Task: estimate the r2SCAN+SOC result for neutral C_i in Hf6ZrC3N4 in C2/m, no. 12 (42-site supercell, all Δμ = 0 relative to the elemental phases) (remark: doubtful: it includes the strain energy of another functional's geometry).
Answer: formation enthalpy 4.55 eV

Task: estimate the r2SCAN+SOC result for neutral v_V in NbV2C2 in R-3m, no. 166 (35-site supercell, all Δμ = 0 relative to the elemental phases) (remark: doubtful: it includes the strain energy of another functional's geometry).
Answer: formation enthalpy 4.07 eV

Q: What does PBEsol give for Gd2Ni12As7 in P-6, no. 174?
A: The lattice constant a is 9.240 Å and the unit cell dimension c is 3.799 Å.

Q: What does r2SCAN+D3(BJ) give for a 2D slab of scandium bromide in R-3, no. 148 (layer count 4)?
A: The cleavage energy is 0.20 J/m^2.

Q: What does r2SCAN+D3(BJ)-ATM give for Se_P (next to 4 In) in ordered In0.5Ga0.5P0.5As0.5 in P-4m2, no. 115 (1 out of 8)?
A: The substitutional energy is 0.37 eV.

Task: estimate the PBEsol result for a neutral Pb vacancy (site 3 of 4) in Pb8S4SeTe3 in P-1 (32-atom cell, from the pure elements).
Answer: formation enthalpy 2.15 eV

Q: What does LDA give for an ordered Sn0.5Ge3.5C(1 0 0) slab in I-4m2, no. 119 (7.4 Å slab)?
A: The average DOS within approximately ±0.2 eV of the Fermi level is 0.245 states/eV per atom.

Task: estimate the r²SCAN result for SrLaCuS3 in Cmcm.
Answer: E_onset (α = 10 μm⁻¹) 3.123 eV, R at 589 nm 22.34 %, real part of the complex refractive index at 589 nm 2.792, extinction coefficient k at 589 nm 0.045, real part of the complex refractive index at 193 nm 2.254 and extinction coefficient k at 193 nm 1.611